Calculated properties

The Sc_Hf-W_Hf associate in baddeleyite-type hafnium(IV) oxide (charge -1, spin 1, about C1 symmetry, nucleus: Hf with 7 O at 2.04 to 2.24 Å, 3.41 Å from the atom with the most spin) was studied in DD-PBE0 on HSE06 geometries, where its Voronoi spin population of the atom equals 0.003 electrons.
The Pd_Si defect in 4H-carborundum (4H polytype, charge -1, spin 3/2, on the hexagonal site of Si, about C3v symmetry, nucleus: Si with 4 C at 1.83 to 1.90 Å, 3.09 Å from the atom with the most spin, mean of 6 alike) was studied in r2SCAN on HSE06 geometries, where its Voronoi spin population of the atom equals 0.022 electrons.